First-principles data

Within rev-vdW-DF2, Sn substituting for Al in HfRuCoAl (space group F-43m) (1 in 8) is found to have a density of states within about 0.4 eV of the Fermi energy of 0.388 states/eV per atom. Zr4HfN4 (space group I4/m, No. 87) was studied in GAM, where its density of states within about 0.4 eV of the Fermi energy equals 0.405 states/eV per atom. Within r2SCAN+SOC, Nb2C (space group Pbcn) is found to have a density of states within about 0.4 eV of the Fermi energy of 0.475 states/eV per atom. Within DFT-r2SCAN, the point defect Ru_Ir in Ga2IrCr (space group Fm-3m, No. 225) (substituted fraction x = 1/8) is found to have a density of states within about 0.4 eV of the Fermi energy of 0.334 states/eV per atom, a spin polarization ratio near the Fermi energy of 49.13 %, a M_tot per cell of 25.71 μB and a largest local magnetic moment (spin contribution) of 3.335 μB.